| compound | symmetry | experiment | functional | shear modulus [GPa] | elastic modulus (E) [GPa] | Poisson coefficient | ρ [g/cm³] | bulk modulus [GPa] | universal elastic anisotropy index |
|---|---|---|---|---|---|---|---|---|---|
| tetragonal Rh2Hf2La | No. 139 | - | r²SCAN | 28.0 | 77.6 | 0.39 | 10.5 | 112 | 0.33 |
| Ba2YAuO6 | Fm-3m | - | r²SCAN | 80.3 | 203 | 0.26 | 7.39 | 142 | 0.34 |
| Ta2O5 | Pmmn | Ta2O5 (phase not stated): shear modulus 58 GPa (effective C44 of textured sputtered film, surface acoustic waves), Young's modulus 144 GPa (film, dual ion beam sputtered, after annealing), Poisson's ratio 0.23 (deposited film); Ta2O5 (rhombic): density 8.2 g/cm³ | r²SCAN | 61.5 | 168 | 0.37 | 7.59 | 213 | 3.1 |
| La2Au4Al3Sn | P-4m2 | - | r²SCAN | 37.8 | 100 | 0.33 | 9.72 | 98.1 | 0.49 |
| orthorhombic SnMgPr | No. 62 | - | r²SCAN | 36.0 | 89.2 | 0.24 | 5.72 | 56.1 | 0.37 |
| orthorhombic Rb5GeP3 | No. 62 | - | r2SCAN+rVV10 | 10.1 | 26.0 | 0.29 | 3.39 | 20.3 | 0.19 |
| cubic IrF3 (iridium trifluoride) | No. 227 | - | r²SCAN | 24.7 | 61.2 | 0.24 | 6.05 | 39.0 | 0.07 |
| rhombohedral GaIn2AgSc4 | No. 166 | - | r²SCAN | 27.7 | 74.3 | 0.34 | 5.82 | 79.0 | 5.7 |
| orthorhombic Ru3Gd2Ge5 | No. 72 | - | r²SCAN | 75.8 | 194 | 0.28 | 9.20 | 146 | 0.13 |
| monoclinic ReCsOF6 | No. 14 | - | r²SCAN | 7.1 | 18.4 | 0.30 | 4.86 | 14.6 | 0.40 |
| triclinic CaCl2·4H2O | No. 2 | density 1.83 g/cm³ (298 K) | r2SCAN+rVV10 | 14.6 | 37.8 | 0.30 | 1.96 | 30.8 | 0.74 |
| trigonal GaFeAg2O4 | No. 164 | - | r2SCAN+U | 44.2 | 121 | 0.37 | 6.89 | 149 | 7.3 |
| rhombohedral Fe3CrSn2P6O24 | No. 146 | - | r2SCAN+U | 48.9 | 128 | 0.31 | 3.74 | 109 | 0.34 |
| trigonal In2Pt3RhY2 | No. 156 | - | r²SCAN | 42.5 | 115 | 0.36 | 11.4 | 132 | 0.09 |
| orthorhombic Ga2SrSe2S2 | No. 66 | - | r2SCAN+rVV10 | 24.4 | 60.6 | 0.24 | 4.26 | 38.0 | 0.46 |
| tetragonal Ir3Hf2Y | No. 123 | - | r²SCAN | 34.6 | 97.3 | 0.41 | 15.4 | 174 | 5.8 |